Calculated properties

We ran r2SCAN on NiCo2Fe (space group Fm-3m, cubic) and found that its volume is 11.1 Å3/atom. When Zn3Ti2Si (space group P2/m, monoclinic) is calculated with r2SCAN, the calculated energy gap is 0.00 eV. When L10-ordered AuFe is calculated with r2SCAN, the E_form is 0.11 eV per atom. We ran r2SCAN+rVV10 on PtNiS2 (space group Pmna, orthorhombic) and found that its E_form is -0.48 eV per atom.